HSE06 ΔSCF on r2SCAN+rVV10 geometries run on hydroxylated α-cristobalite SiO2(101) (single silanols, 4.9 OH/nm²), C atom (in C4H11O2Si; bonded to 3 H and C) of the adsorbed product of the step O-Si(nPr)(OMe)2* + H2O → O-Si(nPr)(OH)(OMe)* + MeOH (earlier: Si(nPr)(OMe)3 binds at O-H and loses OMe as MeOH), coverage 0.61 per nm² (remark: not checked against measurements; the product may have lower forms) finished: core-level C 1s binding-energy shift (relative to C bonded to 3 H and C in gaseous Si(nPr)(OMe)3) = -0.34 eV
RPBE ΔSCF on r2SCAN+rVV10 geometries run on pristine Ru(0001), C atom (in C12H13Ru; bonded to H and 2 C, and to 2 Ru of the surface; one of 2 alike) of reacted (benzene)(1,3-cyclohexadiene)ruthenium (split into C12H13Ru (on Ru) and H (on Ru)), coverage 0.99 per nm² (remark: not checked against measurements; other products may be lower) finished: core-level C 1s binding-energy shift (relative to C bonded to H, 2 C and Ru in gaseous Ru(C6H6)(chd), 1.41, 1.42 and 2.24 Å from its heavy neighbours, after adding the adsorbate-free surface's work function) = -0.61 eV
PBEsol ΔSCF on r2SCAN+rVV10 geometries run on hydroxyl-covered monoclinic HfO2(-111) with OH densities of 2.3 nm⁻² (terminal) and 2.3 nm⁻² (bridging), C atom (bonded to 3 H and N; one of 3 alike) of intact adsorbed NMe3, coverage 0.76 per nm² (remark: not checked against measurements) finished: core-level C 1s binding-energy shift (relative to C bonded to 3 H and N in gaseous NMe3) = -0.85 eV
HSE06 ΔSCF on r2SCAN+rVV10 geometries run on amorphous Al2O3 surface with OH at an areal density of 7.2 nm⁻², C atom (bonded to 3 H and C; one of 3 alike) of intact adsorbed tBuCOOH, coverage 0.90 per nm² (remark: not checked against measurements; one small patch, and a learned potential made the glass; the surface is metastable, as it has a lower form) finished: core-level C 1s binding-energy shift (relative to C bonded to 3 H and C in gaseous tBuCOOH) = -0.24 eV
r2SCAN ΔSCF on r2SCAN+rVV10 geometries run on Mo(110)-(2×1)-O (θ = 1/2, 3-fold hollow sites), C atom (bonded to H, N and 2 C; one of 2 alike) of intact adsorbed SiH3(NiPr2), coverage 0.89 per nm² (remark: not checked against measurements; at best metastable, as a reacted form is lower; the hole is probably overscreened in this small cell) finished: core-level C 1s binding-energy shift (relative to C bonded to H, N and 2 C in gaseous SiH3(NiPr2), after adding the adsorbate-free surface's work function) = -0.20 eV, final-state (screening) part of the C 1s shift (relative to C bonded to H, N and 2 C in gaseous SiH3(NiPr2), after adding the adsorbate-free surface's work function) = -1.23 eV